Calculated properties

## Al3Pd2 (space group P-3m1), (O_i–V_Al) defect complex, one Al removed from the 2d site
RPBE + defect scattering theory results
remark: not checked against measurements; only metastable, as the same atoms are lower as a pair
isotropic average of the dilute-limit defect resistivity per at.%: 26.1 μΩ cm per at.%

## platinum dialuminide (space group Fm-3m), O_i center, one host Pt atom pushed out of its lattice position
LAK + defect scattering theory results
remark: not checked against measurements; less reliable, as a host atom has left its site; another form has nearly the same energy
specific residual resistivity (dilute limit): 17.4 μΩ cm per at.%